DFT results

Q: What does HISS give for a neutral O vacancy (next to 4 Bi) in BaBi4O6Br2 [I4/mmm] (26-atom cell)?
A: The density of states within about 0.4 eV of the Fermi level is 0.010 states/eV per atom.

Q: What does r²SCAN+SOC give for In substituting for Sb in Zr6CuSb2 [P-62m] (25% In)?
A: The density of states within about 0.4 eV of the Fermi level is 0.878 states/eV per atom.

Q: What does PET-OMat-S (machine-learned potential) give for Cu4 P2 Y1 [P42/mnm, #136]?
A: The bulk modulus is 123 GPa.

Task: estimate the HSE result for a (110) film of Y4PtIn3 (about 10 Å thick (on the ordered crystal's own axes), with La for the outermost Y).
Answer: computed band gap 0.0 eV

Q: What does HSE give for the perovskite SrIrO3 (1 0 0) surface [Pnma, #62] (11.2 Å film) (remark: doubtful: it includes the strain energy of another functional's geometry)?
A: The surface energy is 1.5 J/m2.

Q: What does HSE06+D3(BJ) give for a nanosheet of Se1 Te1 Zr1 [P21/m, #11] (2 layers)?
A: The ionization energy is 5.2 eV.

Task: estimate the mBEEF result for Fe substituting for Mn in TiMnO4 [I-4m2] (1 in 5) (remark: doubtful: it includes the strain energy of another functional's geometry).
Answer: substitution energy 2.3 eV

Q: What does GGA-PBEsol give for Hf3 N8 Ta1 Zr4 [R-3m, #166]?
A: The density of states within about 0.4 eV of the Fermi level is 0.320 states/eV per atom.

Q: What does HSE give for the Ag1 Cd1 Ga1 Te3 (0 1 0) surface [Cm, #8] (6.7 Å film)?
A: The ionization energy is 5.6 eV.

Q: What does HISS+SOC give for the (100) surface of MgCd2Zn2S5 [Imm2] (7.9 Å film) (remark: doubtful: it includes the strain energy of another functional's geometry)?
A: The surface energy is 0.5 J/m2.

Task: estimate the HSE result for P substituting for C in Cr2C (dichromium carbide) [R-3m, #166] (8.33% P).
Answer: density of states within about 0.4 eV of the Fermi level 0.520 states/eV per atom

Task: estimate the GGA-PBEsol result for a neutral Ag-on-Se antisite (next to 1 Ag and 3 Mo) in Ag1 Mo6 Se8 [R-3, #148] (30-atom cell, from the pure elements).
Answer: formation energy 2.7 eV